Simulation summary

At the r²SCAN level, monoclinic In7P5As2 (C2) (C2 order with 43% unlike pairs) shows a total energy minus that of the C2 configuration in which 48% of pairs are unlike of -0.128 meV per atom.